Computed values

Task: estimate the rev-vdW-DF2 result for the band of the bend of OH bonded to Hf and Si (one mode per cell) at the reacting site before the step O-HfCl3* + iPrOH → O-HfCl2(OiPr)* + HCl (earlier: HfCl4 binds at O-H and loses Cl as HCl) on hydroxylated (101) face of α-cristobalite SiO$_2$ with 4.9 OH nm⁻² present as single silanols (A$_{cell}$ = 1.6 nm²) (remark: not checked against measurements).
Answer: out-of-plane IR intensity per cell 88 km/mol